Calculated properties

[HSE06] ScAlRhTa3O6F12 (P-1, No. 2): theoretical least direct gap = 2.87 eV, theoretical band gap with spin-orbit coupling = 2.84 eV
[r2SCAN+rVV10] (10-12)-oriented KGaSnSi4P2 surface (P3m1, No. 156): surface energy = 0.82 J/m2